Calculated properties

NiSi(010) (clean surface, Pnma indexing, b = shortest axis), Ni atom (bonded to 4 C, and to Si and 2 Ni of the surface) of intact adsorbed Ni(CO)4, at a coverage of 0.89/nm² / r²SCAN ΔSCF on r²SCAN+rVV10 geometries (remark: its lab check passed, but had no case like this; the thin slab distorts; the surface is metastable, as it has a lower form; partly dissociated, with a bond stretched by over 18%; at best metastable, as a reacted form is lower; less sure for a transition metal in a compound) / core-level Ni 2p3/2 binding-energy shift (relative to the substrate's own line): 0.32 eV / initial-state part of the Ni 2p3/2 shift (relative to the substrate's own line): 0.27 eV / final-state (screening) part of the Ni 2p3/2 shift (relative to the substrate's own line): 0.05 eV